Calculated properties

HSE06 predicts that CaRh3Sn2 (space group P6mm) has a formation energy of -0.75 eV/atom.